crystal, symmetry, system, theory, result
MgGa₂SnN₄, Pmn2₁, -, HSE06, net magnetization 0.00 μB/atom
In₂HfS₃, P2₁/m, (100) surface, r2SCAN, E_surf 0.11 J/m2
Sc4AsS3, R-3m, -, r2SCAN, heat of formation -1.99 eV per atom
Sc₃MgIn₄, I4/mmm, -, r2SCAN+rVV10, heat of formation -0.49 eV per atom